Task: estimate the r2SCAN+rVV10 result for h-BN-like Ga₀.₇₅Sc₀.₂₅N with 8.33% In substitution on the cation sublattice, layers constrained to be planar (fully relaxed, single Ga₃₂Sc₁₂In₄N₄₈ SQS) (remark: the same calculation in HSE06 missed its lab check).
Answer: theoretical band gap Eg (counting any defect levels) 1.85 eV

Task: estimate the r2SCAN+rVV10 on rev-vdW-DF2 geometries result for an ordered monolayer of the alkyne C6H10 (R-C≡CH → RCC* + ½ H2, R = butyl) on bare TiN(100) (3.2 molecules per nm², 2 per cell) (remark: not checked against measurements).
Answer: energy change per molecule on reaction of the gas with the uncoated surface (negative if energy is released) -0.88 eV and work function Φ of the uncoated substrate 2.79 eV

Q: What does PBEsol ΔSCF on r2SCAN+rVV10 geometries give for a C atom (bonded to 3 H and C) of intact adsorbed EtSH on bare Mo(110) (coverage 0.89 per nm²) (remark: its lab check passed, but had no case like this; at best metastable, as a reacted form is lower; the hole is probably overscreened in this small cell; a charge-transfer final state, so the main line may lie higher)?
A: The C 1s core-level binding energy relative to EF (calibrated against one experimental peak) is 285.28 eV.

Q: What does RPBE give for Mg(0001) with a single Mg adatom (remark: the same calculation in r2SCAN+rVV10 missed its lab check on metal adatoms)?
A: The ΔE_ads from the free atom (negative = exothermic) is -0.511 eV.